* Y6RuGa2 [#189]: DFT (r2SCAN) absolute value of the nuclear quadrupole coupling constant of gallium 8.41 MHz, maximum gallium nuclear quadrupole resonance (NQR) frequency 4.21 MHz
* Ca2Pd4Sn3 [#64]: DFT (r2SCAN) ρλ product along the least favorable axis 21.2 ×10⁻¹⁶ Ω m²
* ScNi4Ga [#216]: DFT (r2SCAN) interband contribution to ε_2 at 3 eV 13, interband contribution to ε_2 at 5 eV 8.7
* LaMnNi3Al [#187]: DFT (r2SCAN) 400–700 nm absorption cross section per volume of a sphere in water in the small-particle limit 16 μm²/μm³, 700–1350 nm absorption cross section per volume of a sphere in water in the small-particle limit 5.5 μm²/μm³